MgCdZnSe3 (Imm2, #44), (010) facet, 6.2 Å thick film / HISS / calculated energy gap 3.13 eV
NbCr6Ge6 (P6/mmm, #191) / r2SCAN / calculated energy gap 0.00 eV